amorphous indium zinc oxide with an atomic In:Zn ratio of 2:1, O atom (bonded to 3 In at 2.09 to 2.13 Å), no defects, quench #1 / r²SCAN with semicore states (remark: such values missed their lab check; a learned potential made the glass) / nuclear quadrupole coupling constant C_Q of ¹⁷O 3.67 MHz
a-InGaZnO4 (cooling rate 270 K/ps), O atom (bonded to 1 Ga and 2 Zn; 3.07 Å from the defect) at interstitial H (charge +1; as a hydroxyl; nearest metals Zn at 2.6 Å, Ga at 2.7 Å, In at 2.7 Å, Zn at 2.7 Å and Zn at 2.8 Å) / HSE06 on r²SCAN geometries (remark: such values missed their lab check; a learned potential made the glass) / nuclear quadrupole coupling constant C_Q of ¹⁷O 5.38 MHz